First-principles data

| formula | system | theory | remark | IAO atomic charge of germanium in the electronic ground state [e] |
|---|---|---|---|---|
| GeO2/Ge(001) | Ge atom (bonded to 3 O at 1.78 to 1.84 Å and 1 Ge at 2.62 Å; 1.6 Å from the defect's centre; 3.9 Å into the amorphous GeO2 from the interface) at an O vacancy (charge 0; 2.6 Å into the amorphous GeO2 from the interface) in a stack | HSE06 | one small model of the interface | 1.28 |